Crystal  System  Theory  Remark  Initial-state In 1s core-level binding energy shift relative to the In average in the defect-free film [eV]  Initial-state contribution to the In 1s binding energy shift, referenced to the same atom with no defect present [eV]
amorphous InGaZnO4 (cooled at 270 K/ps)  In atom (bonded to 6 O; 3.97 Å from the defect) at an O vacancy holding one H (charge -1; as H on metal; the missing O was bonded to 1 In, 1 Ga and 2 Zn; nearest metals Ga at 1.7 Å, Zn at 1.9 Å, In at 2.1 Å, Zn at 2.2 Å and Zn at 3.4 Å)  DFT-r2SCAN  not checked against measurements; a learned potential made the glass; metals trap two of the electrons, and in HSE06 such forms are almost never as stable as charge +1; without the cell's charged background, about 0.2 eV higher per unit of positive charge; with the core hole its sign may differ  0.01  -0.01